- Sb12P2Se14Te7 (P1, triclinic), middle pair: rVV10 interaction energy of the pair (negative for attraction) 0.093 eV
- Ta4CdRh11 (Amm2, orthorhombic), closely spaced impurity pair: WC (remark: doubtful: it includes the strain energy of another functional's geometry) interaction energy of the pair (negative for attraction) -0.186 eV
- BaRh4SO7 (Cm, monoclinic), closely spaced impurity pair: GGA-PBEsol (remark: doubtful: the cells may differ in a second way, such as a distortion that only some of them made, so their differences needn't come from the stated change) interaction energy of the pair (negative for attraction) 0.029 eV
- La3Co3Ni3As5P (P1, triclinic), middle pair: PET-OMat-S (machine-learned potential) interaction energy of the pair (negative for attraction) 0.134 eV
- Rb4Ag2As2SeS7 (P1), close pair: r2SCAN50 (remark: doubtful: it includes the strain energy of another functional's geometry) interaction energy of the pair (negative for attraction) 0.001 eV
- MgGa5AlN2P5 (P1), far pair: TM (remark: doubtful: it includes the strain energy of another functional's geometry) interaction energy of the pair (negative for attraction) -1.116 eV
- NaGa5S9 (P1, triclinic), middle pair: MS0 (remark: doubtful: it includes the strain energy of another functional's geometry) interaction energy of the pair (negative for attraction) 0.273 eV
- Ta6SbAs8P3 (Cm, monoclinic), widely separated impurity pair: GGA-PBEsol (remark: doubtful: the reference from which the result counts may be unsound) interaction energy of the pair (negative for attraction) -0.012 eV
- Mg4B15Ge (P1, triclinic), closely spaced impurity pair: CHGNet 0.3.0 (machine-learned potential) interaction energy of the pair (negative for attraction) -0.652 eV
- Mo2Al2B7C (P1, triclinic), middle pair: r2SCAN+SOC (remark: doubtful: it includes the strain energy of another functional's geometry) interaction energy of the pair (negative for attraction) -0.035 eV
- Sr2TaNb4CO8 (Fmm2, orthorhombic), middle pair: optB88-vdW (remark: doubtful: it includes the strain energy of another functional's geometry) interaction energy of the pair (negative for attraction) -0.190 eV
- SrMo6PS7 (R-3, rhombohedral), widely separated impurity pair: HSEsol (remark: doubtful: it includes the strain energy of another functional's geometry) interaction energy of the pair (negative for attraction) -0.078 eV